Calculated properties

Task: estimate the ωB97M-V//ωB97X-D3(BJ) result for the gas-phase dissociation Si(iPr)Cl3⁻ → SiCl3 + iPr⁻ (remark: not checked against measurements).
Answer: reaction energy for dissociation at 0 K 4.33 eV